[rev-vdW-DF2//r²SCAN+rVV10] LiF(100) surface, ligand transfer F* + SiF3Cl → Cl* + SiF4, which hands Cl to a top Li atom (originally bonded to 5 F), 1.18 nm² cell (remark: not checked against measurements): adsorption energy before reaction (negative if bound) = -0.18 eV, reaction energy (from the separated reactants to the separated products) = -0.15 eV, reaction energy (from the separated reactants to the adsorbed products, before desorption) = -0.31 eV, desorption energy of the gaseous product = 0.16 eV
[HSE06-D3(BJ)//r²SCAN+rVV10 with a ωB97M-V cluster correction] slab of Ge(111) whose top-layer atoms are each capped with one H, etch step (*Ge)SiF3 + H2O(g) → *GeH + SiF3(OH)(g) (H2O breaking the last Si-Ge back bond), 1.25 nm² cell (remark: not checked against measurements): adsorption energy before reaction (negative if bound) = -0.19 eV, reaction energy (from the separated reactants to the separated products) = -0.71 eV, reaction energy (from the separated reactants to the adsorbed products, before desorption) = -0.98 eV, desorption energy of the gaseous product = 0.26 eV
[rev-vdW-DF2//r²SCAN+rVV10] α-cristobalite SiO2(101) slab with 4.9 single Si–OH groups per square nanometer of surface, reaction O-H* + SiF4 → O-SiF3* + HF (first ligand exchange), 1.63 nm² cell (remark: not checked against measurements): adsorption energy before reaction (negative if bound) = -0.25 eV, reaction energy (from the separated reactants to the separated products) = 0.14 eV, reaction energy (from the separated reactants to the separated products, at the best site found) = 0.07 eV, reaction energy (from the separated reactants to the adsorbed products, before desorption) = -0.20 eV, desorption energy of the gaseous product = 0.34 eV
[r²SCAN+rVV10] otherwise hydrogen-terminated Si(110) surface, reaction SiH3CH3(g) → SiH2CH3* + H* (dissociative adsorption) at two top atoms that face each other across a trough (bare Si and bare Si), 1.25 nm² cell (remark: not checked against measurements): adsorption energy before reaction (negative if bound) = -0.25 eV, reaction energy (from the separated reactants to the product) = -2.40 eV
[RPBE//r²SCAN+rVV10] β-Si3N4(0001) surface with 6.0 NH2/nm² and 6.0 NH/nm², reaction N-H* + FeCp2 → N-Fe(C5H5)* + CpH (first ligand exchange), 1.50 nm² cell (remark: not checked against measurements): adsorption energy before reaction (negative if bound) = 0.24 eV, reaction energy (from the separated reactants to the separated products) = 2.32 eV, reaction energy (from the separated reactants to the separated products, at the best site found) = 2.46 eV, reaction energy (from the separated reactants to the adsorbed products, before desorption) = 2.54 eV, desorption energy of the gaseous product = -0.21 eV